formula; case; theory; remark; result
clean β-Si3N4(0001) slab; "surface N atom (bonded to 3 Si, and to Si of the adsorbate; level with the adsorbate-free surface's top heavy atom) beside intact adsorbed SiF4, coverage 0.67 per nm²"; PBEsol ΔSCF on r2SCAN+rVV10 geometries; "its lab check passed, but had no case like this; the surface is metastable, as it has a lower form; partly dissociated, with a bond stretched by over 18%; at best metastable, as a reacted form is lower"; "BE(N 1s) relative to E_vac of the surface prior to adsorption (single-line experimental calibration) 404.87 eV; N 1s BE shift from the substrate signal 2.06 eV"
TiO2(101) (anatase, clean surface); N atom (bonded to N and O) of intact adsorbed N2O, coverage 0.86 per nm²; r2SCAN ΔSCF on r2SCAN+rVV10 geometries; less sure, as electrons probably drifted into a level that the hole pulls down; BE(N 1s) relative to E_vac of the surface prior to adsorption (single-line experimental calibration) 411.29 eV
monoclinic ZrO2(-111) hydroxylated to 4.5 bridged OH groups/nm²; "N atom (in C12H29N3Ta; bonded to 2 C and Ta; N-C 1.46 to 1.47 Å, N-Ta 2.02 Å) of the adsorbed product of the step O-H* + Ta(NtBu)(NEt2)3 → O-Ta(NtBu)(NEt2)2* + HNEt2, coverage 0.75 per nm²"; HSE06 ΔSCF on r2SCAN+rVV10 geometries; "its lab check passed, but had no case like this; the product may have lower forms"; BE(N 1s) relative to E_vac of the surface prior to adsorption (single-line experimental calibration) 402.35 eV
hydroxylated h-La2O3(0001) with 10.0 OH nm⁻²; "N atom (in C4H12N2Zr; bonded to 2 C and Zr; one of 2 alike) of the adsorbed product of the step O-H* + O-Zr(NMe2)3* → (O)2Zr(NMe2)2* + HNMe2 (earlier: Zr(NMe2)4 binds at O-H and loses NMe2 as HNMe2), coverage 0.83 per nm²"; PBEsol ΔSCF on r2SCAN+rVV10 geometries; "its lab check passed, but had no case like this; one of several forms of this termination; the surface is metastable, as it has a lower form; the product may have lower forms; a little less sure, as it converged slowly"; BE(N 1s) relative to E_vac of the surface prior to adsorption (single-line experimental calibration) 401.04 eV